* Zr2HfInN4 in P2/m, no. 10: DFT (PBEsol) bulk modulus 240 GPa
* AlNi2Nb in P4/mmm, no. 123: PET-OMat-S (machine-learned potential) bulk modulus 173 GPa
* CuPt12Ti3 in P4/mmm, no. 123: SevenNet-0 (machine-learned potential) bulk modulus 227 GPa
* Ca3GeO5 in I4/mcm: SevenNet-0 (machine-learned potential) bulk modulus 90 GPa
* Pt7Ni2 in Fmmm, no. 69: PET-OMat-S (machine-learned potential) bulk modulus 227 GPa
* EuNiGa6 in P4/mmm: DFT (PBEsol) bulk modulus 83 GPa
* TiVMoN3 in P3m1: MACE-MPA-0 (machine-learned potential) bulk modulus 256 GPa
* Sc2GeSe4 in Fd-3m, no. 227: DFT (r2SCAN) bulk modulus 56 GPa
* Ni2TaAl in P4/mmm, no. 123: hybrid DFT (HSE06) bulk modulus 198 GPa
* AlScCdSe2Te2 in C2, no. 5: PET-MAD-S 1.6 (machine-learned potential) bulk modulus 28 GPa
* PdS in P6_3/mmc, no. 194: DFT (PBEsol) (remark: doubtful: the cell is unstable against strain in DFT) bulk modulus 149 GPa
* Sr4Sb2O in I4mm: vdW-DF2 bulk modulus 36 GPa
* CuAl3As2Se2 in P-4m2: DFT (r2SCAN) bulk modulus 74 GPa
* BiO2 in C2/c, no. 15: PET-OMat-S (machine-learned potential) bulk modulus 66 GPa
* Ga7Nb10 in P-31m, no. 162: PET-MAD-S 1.6 (machine-learned potential) bulk modulus 147 GPa
* CeCs2I6 in P-3m1, no. 164: DFT (PBEsol) bulk modulus 11 GPa
* Ca2CoPtN in P4/mmm: DFT (r2SCAN) bulk modulus 98 GPa
* InGaBi2 in Ama2: MACE-MPA-0 (machine-learned potential) bulk modulus 34 GPa
* Al3PAsSb in P3m1: PET-OMAD-S+D3(BJ) (machine-learned potential) bulk modulus 69 GPa
* Sr2SeI2 in R-3m, no. 166: SevenNet-0+D3(BJ) (machine-learned potential) bulk modulus 17 GPa
* C46H44N6S2 in P-1, no. 2: r2SCAN+D3(BJ) bulk modulus 12 GPa
* IrSr2H5 in I4mm, no. 107: DFT (r2SCAN) bulk modulus 47 GPa
* CuNiCoTi in Pmmm, no. 47: hybrid DFT (HSE06) bulk modulus 200 GPa
* CrVTi in Imma, no. 74: DFT (PBEsol) bulk modulus 176 GPa